DFT results

| formula | symmetry | case | method | remark | calculated Eg [eV] | expt. |
|---|---|---|---|---|---|---|
| PdTbGe | Imm2, orthorhombic | - | r2SCAN meta-GGA | 4f levels left out | 0.00 | - |
| SrCa(O2)2 | C2 | - | HSE06 hybrid DFT | - | 5.10 | - |
| AlInO2 | R-3m, rhombohedral | - | HSE06 hybrid DFT | - | 0.00 | - |
| copper metaborate | I-42d, tetragonal | - | r2SCAN meta-GGA | - | 1.44 | optical gap = 3.8 eV (onset of charge-transfer absorption; weaker crystal-field absorption at 1.35-2.5 eV) |
| MoBi7Sb24S48 | Cm, monoclinic | - | r²SCAN+rVV10 | - | 0.83 | - |
| SnPtTe | P213, cubic | start: HSE06 | GW (G0W0@HSE06) | - | 0.39 | - |
| HgAg2GeSeS3 | P1, triclinic | - | r²SCAN+rVV10 | - | 0.95 | - |
| IrAgS2 | R-3m, rhombohedral | - | r²SCANh | - | 1.71 | - |